Computed values

alpha-SnS (space group Pnma) by rev-vdW-DF2 → m_h* (harmonic average over directions) 0.275 m₀ [expt.: hole mass = 0.95 m_e (orthorhombic, density-of-states)]
SrMo2S6 (space group C2/m) by PBEsol → average volume per atom 23 A^3/atom
Ti2Pt2InBi (space group I-42d) by PBEsol → stiffness matrix element C13 108.2 GPa, stiffness matrix element C33 188.6 GPa, stiffness matrix element C44 53.62 GPa, Poisson's ratio ν_H in the Hill approximation 0.342, longitudinal sound velocity v_l (polycrystalline) 4.244 km/s, transverse wave speed c_T in a polycrystalline solid 2.081 km/s
NaC4N3 (space group P-1), B atom occupying a C lattice site (B_C) (site 2 of 4), 6.25% B by PBEsol → theoretical maximum bandgap in the neighbourhood of the Fermi energy 3.102 eV, theoretical occupied-unoccupied gap 0.000 eV
Al2B4PAs5 (space group Cm), Si atom occupying an As lattice site (Si_As) (site 3 of 5), 1 in 15 by vdW-DF2 → substitution energy 0.2 eV
Mg5Pd6Sn (space group P2/m), (001) surface, 19.9 Å film by HSE03 → density of states within about 0.2 eV of the Fermi energy 0.351 states/eV per atom
HgZnS2 (space group Cm), (010) surface, 3.9 Å film by r²SCAN → γ_surf 0.3 J m-2
SnGe4Si (space group Pm), neutral Si antisite on the Sn site (Si_Sn) (next to 4 Ge), 24-atom cell by HSE03 → density of states within about 0.4 eV of the Fermi energy 0.025 states/eV per atom
In2Ga2Se3Te (space group Pm), sheet, 1 layer by HISS (remark: doubtful) → E_vac − E_CBM 4.2 eV
Sc4GeSe3 (space group I4/mmm), neutral N interstitial (N_i), 32-atom cell by vdW-DF-C09 → density of states within about 0.4 eV of the Fermi energy 0.382 states/eV per atom
NbS2 (space group P-6m2), atomically thin sheet, 4 layers by r²SCAN+D3(BJ) → work function Φ 6.3 eV
CsCuZrSe3 (space group Cmcm), Br atom occupying a Se lattice site (Br_Se) (6-fold site), 1 in 18 by r²SCAN → substitution energy 0.0 eV
SnFBr (space group P21/m), atomically thin sheet, 2 layers by LDA → theoretical energy gap 3.2 eV
Sn2PbGeSeTe3 (space group Pm) by LDA (remark: doubtful: it includes the strain energy of another functional's geometry) → formation energy from the elements -0.3 eV atom⁻¹
LaIrSbO(100) surface (space group P4/nmm), 8.4 Å film by HSE06 → density of states within about 0.2 eV of the Fermi energy 0.174 states/eV per atom
NbW2MoB4 (space group Amm2), neutral W-site vacancy (V_W), 24-atom cell, from the pure elements by r²SCAN → defect formation enthalpy ΔH_f 1.9 eV